DFT results

r2SCAN with HSE06 band edges run on ZrZn2 on ZnO(10-10) (remark: this method failed its lab check) finished: electron injection barrier = -0.41 eV, hole injection barrier = 2.91 eV
r2SCAN with HSE06 band edges run on interface between VPd2 and O-terminated diamond(001) (remark: this method failed its lab check) finished: electron injection barrier = 3.06 eV, hole injection barrier = 2.24 eV
r2SCAN+rVV10 run on cubic NiAl(110)/tetragonal PrSF(001) interface (remark: this method failed a lab check: work of separation) finished: interfacial work of separation = 0.98 J m-2
r2SCAN+rVV10 with HSE06 band edges run on 1L-α-In2Se3 (tetrahedral In down) contacted by Pd(111) (remark: this method failed a lab check: a barrier's change between two contacts, against spectra) finished: electron injection barrier = 0.633 eV, hole injection barrier = 0.905 eV
DFT (r2SCAN) run on W3Re/a-HfSiO4 gate stack (remark: a learned potential made the glass) finished: work function of the metal surface exposed by separating the interface = 4.238 eV, unrelaxed W_sep = 1.962 J m-2
r2SCAN+rVV10 run on Zn(0001)/polar orthorhombic hafnia-type ZrO2(110) stack (remark: this method failed a lab check: a work of adhesion's change between two substrates) finished: interfacial work of separation = 0.94 J m-2, effective work of adhesion min(W_sep, 2γ_metal) = 0.94 J m-2
a dielectric-dependent hybrid with spin–orbit coupling run on junction between KNb0.5Sb0.5O3 and PbZr0.5Sn0.5O3 grown on KNb0.5Sb0.5O3(001) finished: valence band offset Ev(KNb0.5Sb0.5O3) − Ev(PbZr0.5Sn0.5O3) = -0.972 eV, theoretical band gap of KNb0.5Sb0.5O3 = 4.527 eV, theoretical band gap of PbZr0.5Sn0.5O3 = 3.084 eV
r2SCAN+rVV10 run on B2 ErMg(110)/TiSi2(021) (Cmcm) interface finished: interfacial work of separation = 2.85 J m-2, minimum distance across the interface d_min = 2.55 Å, Φ(ErMg) − Φ(TiSi2) = -1.14 eV
r2SCAN+rVV10 run on tetragonal CoPt(001)/orthorhombic SrCO3(100) interface (remark: this method failed a lab check: work of separation) finished: interfacial work of separation = 1.08 J m-2
r2SCAN+rVV10 with HSE06 band edges run on zinc-blende ZnTe(100)/cubic RbH(100) stack finished: valence band offset Ev(ZnTe) − Ev(RbH) = 1.60 eV, conduction band offset Ec(ZnTe) − Ec(RbH) = -0.26 eV
r2SCAN+rVV10 run on monoclinic Ta6S(001)/tetragonal MgF2(101) interface (remark: this method failed a lab check: work of separation) finished: interfacial work of separation = 0.92 J m-2
DFT (r2SCAN) run on interface between CuTe and β-Ga2O3(-201) finished: interfacial energy = 1.27 J m-2
r2SCAN+rVV10 run on cubic BaMoO3(110)/cubic BP(110) interface (remark: this method failed a lab check: work of separation) finished: interfacial work of separation = 1.66 J m-2
r2SCAN+rVV10 with HSE06 band edges run on 1L-InSe contacted by Os(0001) (remark: the sheet didn't stay whole; this method failed a lab check: a barrier's change between two contacts, against spectra) finished: electron injection barrier = 0.954 eV, hole injection barrier = 1.458 eV
hybrid DFT (HSE06) run on tetragonal ZnGeAs2(100)/tetragonal InGaAs2(001) [zincblende (100)] stack, fit 3 (remark: not checked against measurements) finished: valence band offset Ev(ZnGeAs2) − Ev(InGaAs2) = 0.04 eV, conduction band offset Ec(ZnGeAs2) − Ec(InGaAs2) = 0.50 eV
DFT (r2SCAN) run on largely disordered AlZn/a-ZrO2 gate stack (remark: a learned potential made the glass) finished: work function of the metal surface exposed by separating the interface = 4.196 eV, unrelaxed W_sep = 2.234 J m-2